DFT results

ZrW3N6 [P63/mcm, No. 193], neutral N-site vacancy (V_N) by r2SCAN meta-GGA => change in net magnetic moment per vacancy 0.00 Bohr magnetons
Li2Ag2Zn2GeSiO8 [P21, No. 4] by HSE06 hybrid DFT => volume per atom 12.1 Å^3/atom